[r²SCAN+SOC] LiNaGeF6 (space group P312): electron effective mass = 0.70 electron masses